Simulation summary

Zn$_{2}$ZrF$_{8}$ (C2/m) by DFT-PBEsol => Debye temperature (elastic) 334.5 K
Y3Ga (Cmmm) by DFT-PBEsol => Debye temperature (elastic) 256.5 K
WTi$_{2}$VC$_{4}$ (C2/m) by DFT-PBEsol => Debye temperature (elastic) 808.9 K
CsRb$_{3}$OBr$_{2}$ (Immm) by MACE-MPA-0 (machine-learned potential) => Debye temperature (elastic) 137.7 K
Y$_{3}$ZnN (Cmcm) by DFT-PBEsol => Debye temperature (elastic) 331.3 K
BaYAg$_{2}$ (P4/mmm) by DFT-PBEsol => Debye temperature (elastic) 191.3 K
SnGeC4Si2 (I-4) by SevenNet-0 (machine-learned potential) => Debye temperature (elastic) 657.0 K
MgZnLa$_{2}$Sn$_{2}$ (Immm) by PET-OMat-S (machine-learned potential) => Debye temperature (elastic) 245.0 K
Sn$_{2}$Ge$_{3}$C (P3m1) by DFT-PBEsol => Debye temperature (elastic) 300.4 K
Sr2CaLaNi8 (R3m) by SevenNet-0 (machine-learned potential) => Debye temperature (elastic) 245.2 K
K$_{2}$MgGeS$_{4}$ (C2) by DFT-PBEsol => Debye temperature (elastic) 235.2 K
Ca$_{3}$PBr$_{2}$Cl (P4/mmm) by DFT-HSE06 => Debye temperature (elastic) 326.5 K
In$_{3}$Al$_{2}$P$_{4}$As (C2) by PET-OMAD-S (machine-learned potential) => Debye temperature (elastic) 322.9 K
Sc$_{2}$CoAs (Amm2) by DFT-r2SCAN => Debye temperature (elastic) 422.5 K
Mg$_{2}$Mn$_{2}$Te$_{3}$Se (Fmm2) by DFT-PBEsol (remark: not the ground state) => Debye temperature (elastic) 178.0 K
Sr3Cu4Al2 (C2/m) by DFT-PBEsol => Debye temperature (elastic) 269.9 K
Cs$_{2}$NaLi$_{2}$Br$_{5}$ (C2/m) by PET-OMat-S+D3(BJ) (machine-learned potential) => Debye temperature (elastic) 157.9 K
CdHgZn$_{6}$Se$_{8}$ (Cm) by MACE-MPA-0 (machine-learned potential) => Debye temperature (elastic) 220.4 K
TlSbTeO$_{6}$ (P312) by DFT-PBEsol => Debye temperature (elastic) 264.7 K
Ti$_{3}$V$_{2}$C$_{5}$ (C2/m) by DFT-PBEsol => Debye temperature (elastic) 974.2 K
GaAl$_{2}$PSb$_{2}$ (Imm2) by DFT-r2SCAN => Debye temperature (elastic) 334.8 K
GaAl$_{4}$P$_{2}$Sb$_{3}$ (Cm) by SevenNet-l3i5 (machine-learned potential) => Debye temperature (elastic) 294.0 K
Mg$_{4}$La$_{4}$N$_{4}$S$_{3}$O (Cm) by MACE-MPA-0 (machine-learned potential) => Debye temperature (elastic) 244.4 K
La$_{3}$Ga$_{4}$ (Immm) by DFT-r2SCAN => Debye temperature (elastic) 261.0 K
BaAg2Al (R-3m) by DFT-PBEsol => Debye temperature (elastic) 202.6 K
Li$_{2}$ZnSiS$_{2}$Te$_{2}$ (C2) by PET-MAD-S 1.6+D3(BJ) (machine-learned potential) => Debye temperature (elastic) 268.7 K
Na$_{2}$LaSbTe$_{3}$S (Pm) by PET-OMAD-S (machine-learned potential) => Debye temperature (elastic) 174.0 K
Sc$_{4}$Te$_{4}$Se (C2/m) by DFT-PBEsol => Debye temperature (elastic) 287.5 K
Au4ZnGe (Fddd) by DFT-PBEsol => Debye temperature (elastic) 134.7 K
Nb$_{2}$MoGe$_{6}$ (C222) by DFT-PBEsol => Debye temperature (elastic) 494.5 K
Mg6STe5 (C2/m) by DFT-PBEsol => Debye temperature (elastic) 312.0 K
Y$_{3}$NiZn$_{2}$ (P2/m) by DFT-PBEsol => Debye temperature (elastic) 292.0 K